DFT results

LiCeIBr₄ [C2/m] / r²SCAN+rVV10 / field gradient Vzz (I) -19.0 ×10²¹ V/m² / field gradient's asymmetry (I) 0.25 / quadrupole coupling size (I) 316 MHz / highest NQR line (I) 93.6 MHz
Ca₂Cu₃Zn₂ [C2/m] / r²SCAN / field gradient Vzz (Ca) -2.44 ×10²¹ V/m² / field gradient's asymmetry (Ca) 0.89 / quadrupole coupling size (Ca) 2.40 MHz / highest NQR line (Ca) 0.472 MHz / field gradient Vzz (Zn) 6.70 ×10²¹ V/m² / field gradient's asymmetry (Zn) 0.07
ZrIr₇ [Fm3̄m] / r²SCAN / field gradient Vzz (Zr) 0.00 ×10²¹ V/m²
C₅H₆CoO₄ [P2/c] / r²SCAN+rVV10 / field gradient Vzz (Co) 4.66 ×10²¹ V/m² / field gradient's asymmetry (Co) 0.42 / quadrupole coupling size (Co) 47.3 MHz / highest NQR line (Co) 9.95 MHz
La2Zn3Al [Fmmm] / r²SCAN / field gradient Vzz (Al) 1.48 ×10²¹ V/m² / field gradient's asymmetry (Al) 0.27 / quadrupole coupling size (Al) 5.25 MHz / highest NQR line (Al) 1.55 MHz
NdZnSn [P6₃/mmc] / r²SCAN / field gradient Vzz (Zn) 2.01 ×10²¹ V/m² / field gradient's asymmetry (Zn) 0.00 / quadrupole coupling size (Zn) 5.94 MHz / highest NQR line (Zn) 1.78 MHz / field gradient Vzz (Sn) -5.08 ×10²¹ V/m² / field gradient's asymmetry (Sn) 0.00
SrAm3V4O16 [P-4m2] / r²SCAN / field gradient Vzz (Sr) -2.72 ×10²¹ V/m² / field gradient's asymmetry (Sr) 0.83 / quadrupole coupling size (Sr) 20.1 MHz / highest NQR line (Sr) 3.15 MHz
Y3MnGaS7 [P63] / r²SCAN / field gradient Vzz (Y) -5.40 ×10²¹ V/m² / field gradient's asymmetry (Y) 0.15 / field gradient Vzz (Mn) -0.14 ×10²¹ V/m² / field gradient's asymmetry (Mn) 0.00 / quadrupole coupling size (Mn) 1.12 MHz / highest NQR line (Mn) 0.336 MHz
Pd₅HgAs [P4/mmm] / r²SCAN / field gradient Vzz (As) -0.30 ×10²¹ V/m² / field gradient's asymmetry (As) 0.00 / quadrupole coupling size (As) 2.29 MHz / highest NQR line (As) 1.14 MHz
Sc5Ga2Te [I4/mcm] / r²SCAN / field gradient Vzz (Ga) 4.92 ×10²¹ V/m² / field gradient's asymmetry (Ga) 0.48 / quadrupole coupling size (Ga) 20.3 MHz / highest NQR line (Ga) 10.5 MHz / field gradient Vzz (Te) 4.63 ×10²¹ V/m² / field gradient's asymmetry (Te) 0.00
Sr2RuZnN [P4/mmm] / r²SCAN / field gradient Vzz (N) -5.51 ×10²¹ V/m² / field gradient's asymmetry (N) 0.00 / quadrupole coupling size (N) 2.72 MHz / highest NQR line (N) 2.04 MHz
LaSc₂Au₃ [P4/mmm] / r²SCAN / field gradient Vzz (La) -15.3 ×10²¹ V/m² / field gradient's asymmetry (La) 0.00 / quadrupole coupling size (La) 76.0 MHz / highest NQR line (La) 16.3 MHz / field gradient Vzz (Sc) 1.26 ×10²¹ V/m² / field gradient's asymmetry (Sc) 0.00
Sr₂PaVS₆ [P2₁/c] / r²SCAN / field gradient Vzz (Sr) -2.67 ×10²¹ V/m² / field gradient's asymmetry (Sr) 0.24 / quadrupole coupling size (Sr) 19.7 MHz / highest NQR line (Sr) 3.27 MHz / field gradient Vzz (V) -6.45 ×10²¹ V/m² / field gradient's asymmetry (V) 0.26
BaAg₂AsTe₄ [I222] / r²SCAN+rVV10 / field gradient Vzz (Ag) -11.2 ×10²¹ V/m² / field gradient's asymmetry (Ag) 0.32 / field gradient Vzz (Ba) -2.61 ×10²¹ V/m² / field gradient's asymmetry (Ba) 0.18 / quadrupole coupling size (Ba) 14.9 MHz / highest NQR line (Ba) 7.49 MHz
Hf₃Zr₃CuSb₂ [P6̄2m] / r²SCAN / field gradient Vzz (Hf) 7.39 ×10²¹ V/m² / field gradient's asymmetry (Hf) 0.33 / quadrupole coupling size (Hf) 602 MHz / highest NQR line (Hf) 128 MHz / field gradient Vzz (Zr) -6.10 ×10²¹ V/m² / field gradient's asymmetry (Zr) 0.83
C₁₃H₉MnNO₅ [Imma] / r²SCAN+rVV10 / field gradient Vzz (N) 5.45 ×10²¹ V/m² / field gradient's asymmetry (N) 0.40 / quadrupole coupling size (N) 2.69 MHz / highest NQR line (N) 2.29 MHz / field gradient Vzz (Mn) 2.41 ×10²¹ V/m² / field gradient's asymmetry (Mn) 0.26
HfZr₂Ni₄P₄ [Pm] / r²SCAN / field gradient Vzz (Hf) -7.91 ×10²¹ V/m² / field gradient's asymmetry (Hf) 0.25 / quadrupole coupling size (Hf) 645 MHz / highest NQR line (Hf) 137 MHz
Nb2Fe6B [I4/mmm] / r²SCAN / field gradient Vzz (B) 0.17 ×10²¹ V/m² / field gradient's asymmetry (B) 0.00 / quadrupole coupling size (B) 0.165 MHz / highest NQR line (B) 0.083 MHz
Na₂ZrBr₆ [P3̄1m] / r²SCAN+rVV10 / field gradient Vzz (Na) 0.13 ×10²¹ V/m² / field gradient's asymmetry (Na) 0.00 / quadrupole coupling size (Na) 0.327 MHz / highest NQR line (Na) 0.163 MHz / field gradient Vzz (Zr) -0.24 ×10²¹ V/m² / field gradient's asymmetry (Zr) 0.00
NaLi₃(NH₂)₄ [I4̄] / r²SCAN / field gradient Vzz (Na) -1.48 ×10²¹ V/m² / field gradient's asymmetry (Na) 0.00 / quadrupole coupling size (Na) 3.73 MHz / highest NQR line (Na) 1.86 MHz / field gradient Vzz (N) -7.59 ×10²¹ V/m² / field gradient's asymmetry (N) 0.81
KSrTaS₄ [P2₁/m] / r²SCAN+rVV10 / field gradient Vzz (K) -0.44 ×10²¹ V/m² / field gradient's asymmetry (K) 0.36 / quadrupole coupling size (K) 0.641 MHz / highest NQR line (K) 0.327 MHz / field gradient Vzz (Sr) 3.97 ×10²¹ V/m² / field gradient's asymmetry (Sr) 0.58
Cu₂CoSe₄ [C2/m] / r²SCAN / field gradient Vzz (Cu) 1.59 ×10²¹ V/m² / field gradient's asymmetry (Cu) 0.44 / quadrupole coupling size (Cu) 8.46 MHz / highest NQR line (Cu) 4.37 MHz / field gradient Vzz (Co) 0.55 ×10²¹ V/m² / field gradient's asymmetry (Co) 0.30
TlCuPuSe₃ [Cmcm] / r²SCAN+rVV10 / field gradient Vzz (Tl) 3.19 ×10²¹ V/m² / field gradient's asymmetry (Tl) 0.11 / field gradient Vzz (Cu) -0.49 ×10²¹ V/m² / field gradient's asymmetry (Cu) 0.95 / quadrupole coupling size (Cu) 2.60 MHz / highest NQR line (Cu) 1.48 MHz
Mg3NiO4 [Cmmm] / r²SCAN+U / field gradient Vzz (Ni) 0.077 ×10²¹ V/m² / field gradient's asymmetry (Ni) 0.65 / quadrupole coupling size (Ni) 0.301 MHz / highest NQR line (Ni) 0.161 MHz